DFT results

When H2O adsorbed on hydroxylated monoclinic HfO2(-111), with 2.3 terminal OH, 2.3 bridging OH and 2.3 H2O per nm² (undissociated, 0.76 molecules/nm²) is calculated with r²SCAN+rVV10 (remark: not checked against measurements), the adsorption energy (negative if bound) is -1.10 eV.
When an adatom of Si on free-standing monolayer h-BN is calculated with rev-vdW-DF2 (remark: not checked against measurements), the formation energy when neutral (from diamond-structure Si) is 3.88 eV.
When the unimolecular gas-phase decomposition of IrCl2(NH2) to IrCl2 + NH2 is calculated with B2GP-PLYP-D3(BJ)//ωB97X-D3(BJ) (remark: not checked against measurements), the bond dissociation energy at 0 K is 2.86 eV.
When an ordered monolayer of the phosphonic acid C12H27O3P (R-PO(OH)2 → RPO3H* + H*, R = dodecyl, H* on a surface anion) on bare monoclinic ZrO2(-111) (2.25 molecules per nm², 1 per cell) is calculated with r²SCAN+rVV10 on rev-vdW-DF2 geometries (remark: this kind of calculation missed its lab check; such changes were mostly too negative; protons moved, so the layer isn't quite the equation's product), the change in work function on coating (the step in the vacuum level, with no band bending) is -0.99 eV.
When a surface Ru atom (bonded to 9 Ru, and to Cl of the adsorbate; 1.2 Å below the adsorbate-free surface's top heavy atom) beside intact adsorbed SiCl2 on Ru(0001) slab with an ordered (2×2) overlayer of O adatoms in threefold hcp positions (¼ monolayer) (surface coverage 0.99 nm⁻²) is calculated with r²SCAN+rVV10 (remark: a bond of the surface opens), the shortest bond length Ru-Ru is 2.58 Å, the longest bond length Ru-Ru is 2.75 Å and the bond length Ru-Cl (to the adsorbate) is 2.55 Å.
We ran r²SCAN on an O atom (bonded to 1 In, 1 Ga and 1 Zn at 1.85 to 2.06 Å) in amorphous InGaZnO4 with a low mass density of 4.75 g cm⁻³ (non-defective cell, melt-quench realization 2) (remark: such values missed their lab check; a learned potential made the glass) and found that its quadrupole coupling C_Q of ¹⁷O is 4.37 MHz and its field-gradient asymmetry η is 0.65.
When the formation of H2O and Si(OH)2(GeH3)(OGeH3) from H2O2 and Si(OH)2(GeH3)2 in aqueous solution (solutes in molecular (undissociated) form, 1 M in pure water, implicit solvation only) is calculated with r²SCAN-D4/SMD//B3LYP-D4 (remark: checked against only a few measurements), the Gibbs energy of reaction at 25 °C is -461.9 kJ/mol.
When SiHCl3* → SiHCl2* + Cl* on Si-terminated TiSi(210) (b < c < a) is calculated with optB88-vdW//rev-vdW-DF2 (remark: the same calculation in rev-vdW-DF2 missed its lab check; the barrier may be too low, as DFT didn't follow the whole path), the activation barrier from the adsorbed reactant is 0.16 eV and the energy of the transition state relative to the gas-phase reactant is -1.24 eV.